crystal & symmetry & case & functional & remark & result \\
\hline
amorphous indium gallium zinc oxide with an atomic ratio of In:Ga:Zn = 1:2:1 & - & In atom (bonded to 5 O; 2.65 Å from the defect) at interstitial H (charge -1; as a hydroxyl; nearest metals Zn at 2.3 Å, Zn at 2.4 Å, Ga at 2.5 Å, In at 2.7 Å and In at 3.0 Å) & LAK on r2SCAN geometries & such values missed their lab check, which had only other elements; a learned potential made the glass; metals trap two of the electrons, and in HSE06 such forms are almost never as stable as charge +1; the sign means little, as η is near 1 & C_Q (e²qQ/h) of ¹¹⁵In -113 MHz \\
isolated neutral Zr–Mo diatomic system & - & lowest electronic state found, relative to the separate atoms & scalar-relativistic r2SCAN & not checked against measurements & pair potential V(r) at r = 0.7 Å 822.7 eV; pair potential V(r) at r = 0.8 Å 503.9 eV; pair potential V(r) at r = 0.9 Å 305.6 eV \\
Si–O cleavage by HF at SiF$_2$-O in the SiF$_2$O(SiH$_2$O)$_2$ ring (strained-SiO$_2$ cluster model, aqueous) & - & 3 further explicit waters, etchant at 1 mol/L, associative path & ωB97M-V/C-PCM//B3LYP-D4 & this method missed its lab check; the change with temperature is unreliable & log₁₀(k$_{TST}$/s⁻¹) per bond (80 °C, [etchant] = 1 M) 4.0 \\
Ir(111)-(2×2) with 0.25 ML of O in fcc sites & - & surface O atom (bonded to S of the adsorbate; 1.5 Å above the adsorbate-free surface's top heavy atom) beside reacted SF4 (split into F2OS (with O from the slab, on Ir) and 2 × F (on Ir)), coverage 0.98 per nm² & r2SCAN on r2SCAN+rVV10 geometries & other products may be lower & initial-state Bader charge of O (no core hole) -1.23 e; net Bader charge of the core-ionized oxygen atom, core-hole charge included -0.74 e \\
Zr-doped wurtzite Al$_{0.75}$Sc$_{0.25}$N with Zr on 6.25% of cation sites and charge-compensating vacancies on 2.08% of cation sites & - & (0001) film at +2% biaxial strain, one quasi-random Al32Sc12Zr3N48 cell & r2SCAN+rVV10 & - & (Z*$_{11}$ + Z*$_{22}$)/2 of N, mean, with axis 3 along c -2.76 e; mean Born effective charge of nitrogen parallel to the c axis -3.04 e \\
OsAl (CsCl type) fault set up as an APB on (1 1 0) with shift vector 1/2[1 $\bar{1}$ 1] and ending at a shift close to [0.65 -0.65 0.5] & - & - & DFT (PBEsol) & not checked against measurements; it slid to another displacement vector as it relaxed & antiphase boundary energy 0.306 J m-2 \\
otherwise hydrogen-covered silicon (110) surface & - & reaction GeCl4(g) → GeCl3* + Cl* (dissociative adsorption) at two bonded surface atoms (bare Si and bare Si), 1.25 nm² cell & transition-state theory on rev-vdW-DF2//r2SCAN+rVV10 & r2SCAN+rVV10 missed its lab check on barriers & log10 of the surface reaction rate constant in s⁻¹, starting from the adsorbed state, at 800 °C 12.0; log10 of the surface reaction rate constant in s⁻¹, starting from the adsorbed state, at 1000 °C 12.0 \\
amorphous indium gallium zinc oxide with an atomic ratio of In:Ga:Zn = 3:1:1 & - & O atom (bonded to 2 In, 1 Ga and 1 Zn; to 2 In and 1 Zn without the defect; 3.42 Å from the defect) at interstitial H (charge -1; as a hydroxyl; nearest metals Zn at 2.5 Å, Ga at 2.5 Å, Zn at 2.5 Å, In at 2.6 Å and In at 2.8 Å) & r2SCAN meta-GGA & not checked against measurements; a learned potential made the glass; it may ionize in a larger cell; metals trap two of the electrons, and in HSE06 such forms are almost never as stable as charge +1; includes a lasting rearrangement of the glass; without the cell's charged background, about 0.2 eV higher per unit of positive charge; with the core hole its sign may differ & O 1s BE shift (initial state only) vs. mean O BE of the defect-free film 0.30 eV; initial-state O 1s core-level binding energy shift relative to the same atom in the defect-free structure 0.91 eV \\
gas-phase dissociation SnMe3(OSiH3)⁻ → SnMe2(OSiH3)⁻ + CH3 & - & - & ωB97M-V//ωB97X-D3(BJ) & not checked against measurements; the ion is at best metastable; a dipole-bound anion wouldn't show in this basis & ΔE of dissociation at 0 K 0.68 eV \\
MnP-type NiSi & Pnma & Be on Ni's site & DFT (PBEsol) & not checked against measurements & ΔE^f (hydrostatic, ΔV/V$_0$ = -1.5%) -8 meV; ΔE^f (hydrostatic, ΔV/V$_0$ = +1.5%) 4 meV; E$_f$(ε) − E$_f$(0) for biaxial strain ε = -2% in the (001) plane 35 meV; E$_f$(ε) − E$_f$(0) for biaxial strain ε = +2% in the (001) plane -75 meV; change in defect formation energy at -1% strain under uniaxial stress along [100] -20 meV; change in defect formation energy at +1% strain under uniaxial stress along [100] 12 meV \\
a-SiO$_2$ with 4.1 surface OH sites per nm² & - & band of the antisymmetric C-H stretch of CH3 bonded to N (the lower in wavenumber of 2 such; 4 modes per cell) at the reacting site before the step O-H* + O-Hf(C5H5)(NMe2)2* → (O)2Hf(C5H5)(NMe2)* + HNMe2 (earlier: HfCp(NMe2)3 binds at O-H and loses NMe2 as HNMe2), 1.5 nm² cell & rev-vdW-DF2 & not checked against measurements; one small patch, and a learned potential made the glass & infrared intensity I$_⊥$ (per cell, field perpendicular to the surface plane) 84 km/mol \\
gaseous AlCl(OtBu) & - & name: (tert-butoxo)chloroaluminium & ωB97X-D3(BJ) & - & stockholder (Hirshfeld) charge on Al 0.44 e; stockholder (Hirshfeld) charge on Cl -0.23 e; total Hirshfeld charge of the OC(CH₃)₃ fragment -0.22 e; Hirshfeld ρ$_s$(Al) 0.84; Hirshfeld ρ$_s$(Cl) 0.11; Hirshfeld spin density on the OtBu ligand 0.06 \\
zirconium disilicide (ZrSi$_2$) & Cmcm & H at an interstitial site, most stable site, H next to 2 Si and 2 Zr & r2SCAN meta-GGA & - & net Bader charge of hydrogen -0.67 e; Bader atomic volume of hydrogen 5.1 Å^3 \\
amorphous indium gallium zinc oxide with an atomic ratio of In:Ga:Zn = 4:2:3 & - & In atom (neighbours O at 2.12, 2.14, 2.21, 2.28 and 2.37 Å; H at 1.82 Å; nearest metal Zn at 3.06 Å; 1.82 Å from the defect) at interstitial H (charge -1; as H on metal; nearest metals In at 1.8 Å, In at 2.0 Å, Ga at 2.1 Å, In at 2.6 Å and In at 3.5 Å) & r2SCAN meta-GGA & not checked against measurements; a learned potential made the glass; usually not the lowest form at this charge; without the cell's charged background, about 0.2 eV higher per unit of positive charge; with the core hole its sign may differ & In 1s BE shift (initial state only) vs. mean In BE of the defect-free film -0.04 eV; initial-state In 1s core-level binding energy shift relative to the same atom in the defect-free structure -0.21 eV \\
Zn-doped orthorhombic Pbcn Hf$_{0.5}$Zr$_{0.5}$O$_2$ with 3.12% of cation sites doped and charge-compensating O vacancies on 1.56% of O sites & - & stress-free, one quasi-random Zr16Hf15ZnO63 cell & DFT (PBEsol) & not checked against measurements & relative energy (polar Pca2_1 phase = 0) 95.2 meV per formula unit \\
amorphous TiO2 & - & reaction Ti-O + H2O → Ti-OH + H-O of one molecule with one Ti-O bond, at one 1.82 Å bond picked for a low product, with the attacked Ti bonded to 5 O, and the leaving O to 2 Ti at an angle of 146° to the bond & r2SCAN+rVV10 & this method missed its lab check on reaction energies; a learned potential made the glass; other bonds change too; the search is unsure in glasses with a metal; the attacked bond doesn't fully break & Gibbs energy of reaction Δ$_r$G (25 °C, all partial pressures 1 bar) -0.30 eV; Gibbs energy of reaction Δ$_r$G (400 °C, all partial pressures 1 bar) 0.37 eV; Gibbs energy of reaction Δ$_r$G (900 °C, all partial pressures 1 bar) 1.24 eV \\
SiCl$_4$ on pristine hexagonal wurtzite ZnO(10$\bar{1}$0) & - & coverage 0.75 per nm², intact & r2SCAN+rVV10 & at best metastable, as a reacted form is lower in r2SCAN+rVV10 & closest bonding distance of adsorbate Cl to surface Zn 2.69 angstrom; largest-magnitude change in Si-Cl bond length on adsorption (signed) -0.024 angstrom \\
wurtzite beryllium oxide & P6$_3$mc & Ge atom occupying a Be lattice site, charge +2, no free-carrier scattering, 1e20 defects/cm³ & r2SCAN + T-matrix and Boltzmann transport & this method missed its lab check on dopants that give free carriers & average phonon-defect relaxation rate 1/τ at 3 THz, mass mismatch only 4.4 ns⁻¹; average phonon-defect relaxation rate 1/τ at 4 THz, mass mismatch only 27 ns⁻¹; average phonon-defect relaxation rate 1/τ at 6 THz, mass mismatch only 390 ns⁻¹; average phonon-defect relaxation rate 1/τ at 8 THz, mass mismatch only 94 ns⁻¹; average phonon-defect relaxation rate 1/τ at 12 THz, mass mismatch only 51 ns⁻¹; average phonon-defect relaxation rate 1/τ at 16 THz, mass mismatch only 64 ns⁻¹ \\
a free-standing (111) film of 5 cation layers cut from polar orthorhombic (Pca21) HfO2 & - & polar axis c, with 4 H2O taken up on each face and 1 × (H⁺ taken off on the positive face and H⁺ added on the negative face) per 45 Å² cell & r2SCAN+rVV10 & not checked against measurements & mid-film polar off-centering as a proportion of bulk, measured along the bulk off-centering direction 102 %; magnitude of the in-plane relative cation–anion displacement in the middle of the slab 0.231 angstrom; polar shift of the cation sublattice against the anion sublattice at the slab center, toward the positive face 0.179 angstrom \\
P42/nmc tetragonal HfO$_2$ containing 9.38% cerium on the metal sites & - & stress-free, one quasi-random Hf29Ce3O64 cell & r2SCAN+rVV10 & not checked against measurements & Hill-averaged bulk modulus 202 GPa; Hill-averaged shear modulus 68 GPa \\
clean W(110) surface & - & reaction HfCp(NMe2)3 → C11H22HfN3* + H* (by C-H scission; HfCp(NMe2)3 = (cyclopentadienyl)tris(dimethylamido)hafnium) at a full inhibitor layer of iodoethane (bound by EtI → C2H4* + I* + ½ H2; 2.7 per nm²), 1.48 nm² cell, gas at 10 Pa & transition-state theory on rev-vdW-DF2//r2SCAN+rVV10 & not checked against measurements; a product has no bond to the surface, and might desorb; an unconfirmed saddle; assumes that the H is carried off; the inhibitors move aside, over an unknown barrier; with estimated vibrations & log10 of net reaction events per site per second at 150 °C, disregarding competing reactions -8.0; log10 of net reaction events per site per second at 250 °C, disregarding competing reactions -7.9; log10 of net reaction events per site per second at 350 °C, disregarding competing reactions -7.7 \\
isolated neutral Si–Ni diatomic system & - & lowest electronic state found, head-on collision, by centre-of-mass energy & scalar-relativistic LDA & not checked against measurements & minimum internuclear distance at a collision energy of 1 eV 1.455 angstrom; minimum internuclear distance at a collision energy of 3 eV 1.401 angstrom; minimum internuclear distance at a collision energy of 10 eV 1.273 angstrom; minimum internuclear distance at a collision energy of 30 eV 1.090 angstrom; minimum internuclear distance at a collision energy of 100 eV 0.868 angstrom; minimum internuclear distance at a collision energy of 300 eV 0.672 angstrom \\
electron-impact ion-pair formation from gas-phase OsO$_3$F$_2$ giving OsO$_2$F$_2$⁺ and O⁻ & - & - & PBE0-D3(BJ)//ωB97X-D3(BJ) & not checked against measurements & thermodynamic threshold energy at 0 K 12.43 eV \\
InAl7N8 & Cm & interstitial B, an ordered alloy & DD-RSH-CAM & a lower state may be missing; this method missed its lab check on levels & emission linewidth at room temperature for hole capture by the +2 charge state 0.85 eV \\
aqueous conversion of [W(OH)2(H2O)4]²⁺ (octahedral, triplet) to [WO(H2O)5]²⁺ (octahedral, singlet) & - & balanced by liquid water & PBE0-D3(BJ)/SMD//B3LYP-D4 with no outer waters & not checked against measurements & standard ΔG at 25 °C 5.8 kJ mol⁻¹ \\
gas-phase reaction MoOF4 + C6H5OH → Mo(OC6H5)(OH)F4 & - & second reactant: a molecular model of a phenolic hydroxyl; surface modeled: an oxidised carbon mask, or a resist & ωB97X-D3(BJ) & - & Hirshfeld partial charge on Mo in the reaction product 1.06 e \\
CH$_3$CH(CH$_3$)CH$_3$ adsorbed on the Hf/N-terminated HfN(100) surface & - & - & detailed balance with unit sticking on r2SCAN+rVV10//rev-vdW-DF2 & the same calculation in rev-vdW-DF2 missed its lab check on binding energies; the program warned about an electronic state & log10 of the desorption rate constant in s⁻¹ at 200 °C 9.9; log10 of the desorption rate constant in s⁻¹ at 300 °C 10.8; log10 of the desorption rate constant in s⁻¹ at 400 °C 11.5 \\
gas-phase protolytic ligand exchange between PtCl2(CO)2 and (CH3)3CNH2 forming Pt((CH3)3CNH)Cl(CO)2 and HCl & - & - & ωB97M-V//ωB97X-D3(BJ) & this method missed its lab check on transition metals' reaction enthalpies & ΔH$_{rxn}$ at 298 K 75.8 kJ mol⁻¹; Gibbs free energy of the products relative to the reactants at 100 °C and 1 bar 88.4 kJ mol⁻¹; Gibbs free energy of the products relative to the reactants at 200 °C and 1 bar 92.4 kJ mol⁻¹; Gibbs free energy of the products relative to the reactants at 300 °C and 1 bar 96.3 kJ mol⁻¹; Gibbs free energy of the products relative to the reactants at 400 °C and 1 bar 100.2 kJ mol⁻¹ \\
bare Ru(0001) versus amorphous HfO2 with 6.7 OH per nm² & - & initial uptake of bis(ethylcyclopentadienyl)ruthenium after the inhibitor butylphosphonic acid (100 Pa; a layer with a one-molecule gap in each cell wherever it stays), precursor at 10 Pa & transition-state theory on rev-vdW-DF2//r2SCAN+rVV10 (no better than guessing on published processes) & this method missed its lab check on sticking probabilities; first steps on ideal surfaces, not a film's selectivity; one patch of a glass that a learned potential made; this approach missed its lab check on selectivity; uptake on HfO2 is rough; uptake on Ru(0001) is rough & orders of magnitude by which uptake on Ru(0001) is faster than on HfO$_2$ at 150 °C -6.0; orders of magnitude by which uptake on Ru(0001) is faster than on HfO$_2$ at 250 °C -4.8 \\
gaseous PtCl3 & - & name: platinum trichloride & binary-encounter-Bethe (BEB) theory on Hartree-Fock orbitals with an ωB97M-V threshold & not checked against measurements; Hartree-Fock's electronic state may differ from DFT's & ⟨σ$_{ion}$ v⟩ for Maxwellian electrons at kT_e = 2 eV 1.7e-16 m³/s; ⟨σ$_{ion}$ v⟩ for Maxwellian electrons at kT_e = 3 eV 1.9e-15 m³/s; ⟨σ$_{ion}$ v⟩ for Maxwellian electrons at kT_e = 5 eV 1.5e-14 m³/s; ⟨σ$_{ion}$ v⟩ for Maxwellian electrons at kT_e = 10 eV 8.6e-14 m³/s \\
wurtzite AlN co-doped with Mg (16.7% of cation sites) and Ta (8.33% of cation sites) & - & (0001) film at +1% biaxial strain, one quasi-random Al36Mg8Ta4N48 cell & r2SCAN meta-GGA & the same calculation in r2SCAN+rVV10 missed its lab check & in-plane optical dielectric constant (perpendicular to c) 4.57; ion-clamped dielectric constant parallel to c 4.81 \\
gas-phase dissociation InH3(OMe2)⁺ (rearranged) → InH3⁺ (as loosely held pieces) + Me2O & - & - & ωB97M-V//ωB97X-D3(BJ) & not checked against measurements; DFT may falsely share the charge between the ion's pieces & ΔE of dissociation at 0 K 1.65 eV \\